[CCSD(T)//ωB97X-D3(BJ)] gas-phase dissociative ionization e⁻ + GaF3(SMe2) → GaF3⁺ + Me2S + 2 e⁻ (remark: not checked against measurements): E_th (thermochemical, 0 K) = 15.51 eV
[B2GP-PLYP-D3(BJ)//ωB97X-D3(BJ)] gas-phase dissociative electron attachment e⁻ + Ti(OMe)3(OSiMe3) → Ti(OMe)3⁻ + OSiMe3 (remark: not checked against measurements): E_th (thermochemical, 0 K) = 5.06 eV